Simulation summary

[PET-OMAD-S (machine-learned potential)] Sc6IrRuPt4 (C2/m): formation energy = -1.07 eV/atom
[GFN1-xTB (tight binding)] zinc-blende Si0.5Ge0.5, ε = +3.6% along [001], all other strain components zero: strain energy = 10.20 meV/atom, uniaxial stress σ (positive in tension) = 3.832 GPa
[OFR2] Mo4Ta (#166): mean density of states in a window of roughly ±0.2 eV centred on EF = 0.471 states/eV per atom
[rVV10+SOC] TiSn3S7Te (#156): theoretical bandgap energy = 0.00 eV